Simulation summary

Formula	Symmetry	Functional	Polycrystalline longitudinal sound velocity [km/s]	vt (polycrystal) [km/s]	θD from elastic constants [K]
Mg2SiGeSb4	I-4	AM05	4.015	2.106	223.7